r2SCAN ΔSCF on r2SCAN+rVV10 geometries gives a C atom (bonded to 2 H, C and Zn) of intact adsorbed ZnEt2 on fluorine-terminated m-HfO₂(001) with a bridging F density of 7.6 nm⁻² (adsorbed at a surface density of 0.95 × 10¹⁴ per cm²) (remark: its lab check passed, but had no case like this; one of several forms of this termination; the surface is metastable, as it has a lower form) a C 1s BE (vs. E_vac of the adsorbate-free surface, one-point calibration to experiment) of 289.06 eV.
HISS predicts that N on O's site in amorphous Ga-Zn oxide (Ga:Zn = 1:2) (at an O site originally bonded to Ga at 1.86 Å, Ga at 1.88 Å, Zn at 1.96 Å) (remark: a learned potential made the glass; not checked against measurements, and a related check on crystals missed; one site in one model) has a reaction energy for filling the oxygen vacancy with ½N₂ (charge state 0 → -1, Fermi level at the CBM, negative if favorable) of -1.48 eV and a reaction energy for filling the oxygen vacancy with ½N₂ (charge state +2 → -1, Fermi level at the CBM, negative if favorable) of -3.22 eV.
LAK on r2SCAN geometries gives heavily C-doped InN (P6₃mc) at a doping level of 8.9×10²⁰ cm⁻³ (2.78% of In replaced) (periodic array of neutral dopants, undoped r2SCAN lattice, site symmetry m, no SOC) (remark: not checked against measurements) a shift of the lowest VBM sublevel (doped − undoped) of -0.110 eV, a spectral weight w of the lowest-lying state split from the VB edge of 25 %, a change in energy with doping of the next-to-lowest level arising from valence band edge splitting of 0.025 eV and a spectral weight w of the second-lowest-lying state split from the VB edge of 42 %.
LAK on r2SCAN geometries gives an O atom (bonded to 1 In, 1 Ga and 1 Zn at 1.84 to 2.05 Å) in amorphous In-Ga-Zn oxide (In:Ga:Zn = 1:2:1) (defect-free, quenched sample 6) (remark: such values missed their lab check; a learned potential made the glass) a C_Q (e²qQ/h) of ¹⁷O of 4.90 MHz.
HSE06 hybrid DFT gives S_{O} in ordered Hf₀.₅Zr₀.₅O₂ (No. 7) (polar orthorhombic phase, Hf and Zr in alternate (001) planes, charge +3, spin 1/2, on the O site with 2 Hf and 1 Zr at a mean 2.11 Å, about C1 symmetry, nucleus: O with 1 S at 2.06 Å, 2 Hf at 2.21 to 2.35 Å and 2 Zr at 2.30 to 2.37 Å, 2.06 Å from the atom with the most spin) (remark: this charge is never the stable one) a ¹⁷O HFC principal value Aii (lowest in magnitude) of -41.6 MHz, a ¹⁷O HFC principal value Aii (second largest in magnitude) of -41.9 MHz, a principal component of A(¹⁷O) with the largest absolute value of -191 MHz and a core correction A1c to the ¹⁷O Fermi-contact hyperfine coupling of 42.5 MHz.
RPBE-D3//r2SCAN+rVV10 predicts that ZrCl4 adsorbed on AlN(10-10), with one OH on each top Al and one H on each top N (coverage 1.08 per nm², intact) (remark: not checked against measurements; the surface is metastable, as it has a lower form) has an Ead (negative values indicate attraction to the surface) of -1.92 eV.
harmonic transition-state theory on RPBE//rev-vdW-DF2 gives RhCl(PF₃)₂* + B* -> Rh(PF₃)₂* + BCl* on Rh (100) (remark: a ligand is bound by another atom than usual; the barrier may be far too high, as the path may not begin at the reactant's lowest pose) a lg(k_rev/s⁻¹) at 300 °C, site-normalised, unit coverages of 9.6.
transition-state theory on PBEsol gives an Ag adatom on Ru(101̄0) (remark: the same calculation in r2SCAN+rVV10 missed its lab check on barriers; only a scale, as the barrier is under 3 kT) a per-path rate constant for hopping in the lowest-barrier direction at 400 °C of 2.1e+11 s⁻¹.
r2SCAN meta-GGA predicts that Ir migration by the vacancy mechanism in Zr (P63/mmc) (on Zr's site, paired with a vacancy of Zr) has a m_Ir at the TS of 0 Bohr magnetons, a relaxation volume ΔV_rel at the transition state of -17.3 Å³ and a nearest iridium-zirconium distance at the transition state of 2.58 Å.
DFT (PBEsol) predicts that diffusion of the pair of substitutional Co and a vacancy on Ru sites in bulk CsCl-type RuAl (remark: not checked against measurements) has a migration activation energy of 2.26 eV.
r2SCAN meta-GGA gives Hf on Si's site next to Hf on Si's site in β-Si3N4 (P63/m) (in its lowest form at each charge) (remark: not checked against measurements) a lowest principal elastic dipole moment at charge -2 and EF = Ev (positive sign: defect expands the lattice) of 26.6 eV, a middle eigenvalue of the elastic dipole tensor, charge state -2, EF at the valence band maximum (positive for lattice expansion) of 40.1 eV and a largest elastic dipole eigenvalue at charge -2, Fermi energy at the valence-band maximum (positive if the lattice expands) of 50.3 eV.
HSE06 hybrid DFT gives Nb on Al's site in Al4Sb3As (P-43m) (an ordered alloy) (remark: a charge may not be stable) a lower end of the stable charge-state range of -1 e.
HSE06 hybrid DFT gives substitutional hydrogen on an oxygen site (H_O) in amorphous SnO₂ (remark: a learned potential made the glass; not checked against measurements; in r2SCAN it would probably ionise first at some sites) a σ(Em,min) over sites, metal-bound H → OH, q = +1 of 0.50 eV and a standard deviation over sites of the lowest single-hop migration barrier for H moving between metal atoms, charge state +1 of 0.81 eV.
harmonic transition-state theory on r2SCAN+rVV10//rev-vdW-DF2 gives the reaction Ni(Me-amd)* → Ni* + Me-amd* on Si-terminated NiSi2(111) precovered with 5.2 CH3 per nm² (1.15 nm² cell, Me-amd: N,N'-dimethylacetamidinate) (remark: the same calculation in rev-vdW-DF2 missed its lab check on clean surfaces' barriers; the barrier may be too high, as the path starts above the reactants' lowest state; the saddle has no imaginary mode on a rigid slab) a log10 of the rate constant of the forward reaction in s⁻¹ at 200 °C of -4.4, a log10 of the rate constant of the forward reaction in s⁻¹ at 300 °C of -1.4, a log10 of the rate constant of the forward reaction in s⁻¹ at 400 °C of 0.7 and a lg(k_rev/s⁻¹) at 300 °C, site-normalised, unit coverages of 0.6.
r2SCAN+rVV10 predicts that a Si₂Ge≡Ge• centre near the SiO₂/relaxed Si₀.₅Ge₀.₅(001) interface (0.5 Å into the Si0.5Ge0.5 from interface 2, total charge 0, reaction: Ge• + HF → Ge-F + H) (remark: one path at one site in one model; the released atom ends up bonded, not free; not checked against measurements) has an energy of the initial state with respect to the neutral dangling bond plus free HF of -0.31 eV, a transition-state energy relative to the isolated neutral dangling bond and gas-phase HF of 0.78 eV and an EFS − E(DB⁰) − E(HF, gas) of -0.43 eV.
ωB97M-V//ωB97X-D3(BJ) predicts that the gas-phase dissociation Y(OH)(OiPr)2 → Y(OiPr)2 + OH (remark: not checked against measurements) has a 0 K bond dissociation energy of 5.32 eV.
r2SCAN ΔSCF on r2SCAN+rVV10 geometries predicts that a surface Zr atom (bonded to 6 O, and to Se of the adsorbate; 1.7 Å below the adsorbate-free surface's top heavy atom) beside reacted H2Se (split into HSe (on Zr) and H (on O)) on hydroxylated (1̄11) surface of monoclinic ZrO₂ with 4.5 bridging OH groups per nm² (adsorbed at a surface density of 0.75 × 10¹⁴ per cm²) (remark: its lab check passed, but had no case like this; its calibration, in a metal, may not carry over; other products may be lower; less sure for a transition metal in a compound) has a Zr 3d5/2 BE (vs. E_vac of the adsorbate-free surface, one-point calibration to experiment) of 185.98 eV.
DD-r2SCAN predicts that Ta_{Ga} in GaP (lowest-energy configuration for each charge state) (remark: the spin is unsure; not checked against measurements) has an Ω_rel for q = -1 with EF at the valence-band maximum of 6.1 Å³, a relaxation volume for q = -1, EF at the CBM of 8.9 Å³, a min. slope of formation energy vs. (001) biaxial tensile strain across orientational variants of the defect, q = -1, EF = VBM of -56 meV/%, a maximum dE_f/dε over defect orientations for biaxial tensile strain in the (001) plane, q = -1, EF at the VBM of -7 meV/%, a strain derivative of the defect formation energy for uniaxial stress along [110] (tensile strain positive), charge state -1, EF at the VBM, minimum over defect orientations of -27 meV/% and a max. dE_f/dε over orientations (uniaxial stress ∥ [110], tensile ε > 0, q = -1, EF = E_VBM) of -3 meV/%.
transition-state theory with Eckart tunneling on PBE0-D3(BJ)//ωB97X-D3(BJ) gives the vapor-phase ligand metathesis of TaH(CH₃)₂Cl₂ with AlH₃ giving TaH₂(CH₃)Cl₂ and AlH₂(CH₃) (remark: not checked against measurements; overstated, as the saddle lies below the reactants) a log10(k∞/cm³ molecule⁻¹ s⁻¹) at 100 °C of -9.6, a log10(k∞/cm³ molecule⁻¹ s⁻¹) at 200 °C of -10.2, a log10(k∞/cm³ molecule⁻¹ s⁻¹) at 300 °C of -10.8 and a log10(k∞/cm³ molecule⁻¹ s⁻¹) at 400 °C of -11.2.
rev-vdW-DF2//r2SCAN+rVV10 gives adsorbed Si₂Cl₆ on Si(111):Cl with every surface Si site bearing one Cl (coverage 0.87 × 10¹⁴ cm⁻², molecular state) (remark: not checked against measurements) an Ead (negative values indicate attraction to the surface) of -0.33 eV.
optB88-vdW//rev-vdW-DF2 gives CH₂ adsorbed on the Si-terminated (110) face of Mo₃Si after preadsorption of 7.4 CH₃ species per nm² (lateral cell area: 1.35 nm²) (remark: the same calculation in rev-vdW-DF2 missed its lab check on clean surfaces; the layer rearranges into a lower form than its reference) a formation energy relative to CH₄(g) and H₂(g) of 1.56 eV and a shift in adsorption energy vs. the clean surface (positive if weaker) of 0.69 eV.
HSE06 hybrid DFT predicts that Ir_{Al} in ordered In₀.₅Al₀.₅P (No. 115) (remark: spin-orbit coupling matters here, and is left out; less sure for a partly filled d or f shell; a charge may not be stable) has a charge-state transition level (1-/2-) referenced to the VBM of 2.05 eV and a charge-state transition level (1-/2-) under the CBM of 0.21 eV.
ωB97M-V/C-PCM//B3LYP-D4 predicts that HF/HCl-mediated aqueous cleavage of the Si-O bond, borosilicate glass cluster model Si(OH)₃-OB(OH)₂ (3 extra explicit H2O, [preassociated etchant] = 1 M, associative alternative to the lowest-energy path found) (remark: this method missed its lab check) has a Gibbs free energy of activation ΔG‡ at 25 °C for the greatest climb from the reactants or any previously reached minimum of 60.2 kJ/mol.
r2SCAN+rVV10 predicts that an isolated W atom on Cu(100) precovered with 1/4 monolayer of N (remark: the adatom is metastable, as it's lower once it enters or rearranges the surface; the added element's arrangement is assumed) has a nearest-neighbour distance to N at the preferred adsorption site of 1.77 Å, an adatom z coordinate at its ground-state site, with the clean surface's topmost atom at z = 0 of 1.58 Å, a net Bader charge at the lowest-energy adsorption site of 1.40 e and a magnitude of the adatom's Hirshfeld magnetic moment (spin only) at the lowest-energy site of 0.59 Bohr magnetons.
optB86b-vdW on r2SCAN geometries predicts that W diffusion by exchange with a vacancy in IrSi (No. 62) (at an Ir lattice site with a paired Ir vacancy, cell axes ordered b < a < c) (remark: the same calculation in r2SCAN missed its lab check; a lower path may be missing) has an activation energy of diffusion at a fixed vacancy concentration of 3.02 eV.
DD-PBE0 on HSE06 geometries predicts that Mn_{Si} in zinc-blende Si₀.₅Ge₀.₅ (No. 216) (an ordered alloy, charge 0, spin 3/2, about C3v symmetry, nucleus: Si with 4 Ge at 2.38 to 2.40 Å, 3.92 Å from the atom with the most spin, mean of 3 alike) (remark: may be spin-contaminated; sensitive to the k-mesh) has an atomic spin population (Voronoi partitioning) of 0.002 electrons.
r2SCAN-D4//ωB97X-D3(BJ) gives gaseous GaMe3(thf) (name: trimethyl(tetrahydrofuran)gallium) (remark: not checked against measurements) a vertical ionization potential of 8.30 eV and an adiabatic IP of 7.36 eV.
r2SCAN+rVV10 on rev-vdW-DF2 geometries gives an ordered monolayer of the aminosilane C12H29NSi (O-H* + R-SiMe2(NMe2) → O-SiMe2R* + HNMe2, R = octyl) on hydroxylated wurtzite ZnO(0001), with 5.6 bridging OH per nm² (2.77 molecules per nm², 1 per cell) (remark: this kind of calculation missed its lab check; the polar slab has an unscreened field; such changes were mostly too negative) a WF shift vs. uncoated substrate (flat-band vacuum-level step) of 0.82 eV.
r2SCAN on HSE06 geometries predicts that S_{O}-Be_{Ga} in monoclinic Ga₂O₃ (charge 0, spin 1/2, on the Ga site with 4 O at a mean 1.84 Å and the O site with 3 Ga at a mean 1.91 Å, about Cs symmetry, nucleus: O with 4 Ga at 1.87 to 2.09 Å, 2.99 Å from the atom with the most spin, mean of 2 alike) (remark: this charge is never the stable one; in a test radical the isotropic part was over 25% off the all-electron value) has a ¹⁷O isotropic hyperfine coupling constant of -3.69 MHz and an electron–nuclear dipolar coupling constant T for ¹⁷O (A∥ = A_iso + 2T) of -3.37 MHz.
r2SCAN meta-GGA gives an O atom (bonded to 4 In; 3.85 Å from the defect) at an O vacancy holding one H (charge +1; as H on metal; the missing O was bonded to 3 In and 1 Zn; nearest metals In at 2.0 Å, Zn at 2.3 Å, In at 2.4 Å, In at 2.5 Å and Zn at 2.8 Å) in amorphous oxide with a metal composition of In:Ga:Zn = 2:1:3 (remark: such values missed their lab check; a learned potential made the glass) a C_Q (e²qQ/h) of ¹⁷O of -2.48 MHz and a quadrupolar asymmetry parameter ηQ of 0.35.
HSE06 on r2SCAN geometries gives a Zn atom (bonded to 4 O; 3.97 Å from the defect) at an O vacancy (charge 0; the missing O was bonded to 4 Zn; nearest metals Zn at 1.6 Å, Zn at 1.8 Å, Zn at 1.8 Å, Zn at 2.2 Å and Zn at 2.7 Å) in amorphous In-Zn mixed oxide with a molar In-to-Zn ratio of 1:5 (remark: such values missed their lab check; a learned potential made the glass; it may ionize in a larger cell) a C_Q(⁶⁷Zn) of -20.3 MHz.
LAK on r2SCAN+rVV10 geometries predicts that 2H-stacked MoS₂ (P63/mmc) in which nitrogen substitutes for 1.56% of the sulfur atoms (impurity density 5.8×10²⁰ cm⁻³) (bulk layered material, ordered neutral dopants, lattice constants fixed at pristine r2SCAN+rVV10 values, SOC neglected) (remark: the same calculation in HSE06 missed its lab check) has a calculated doping-induced band gap change between the host-like band edges of -0.090 eV.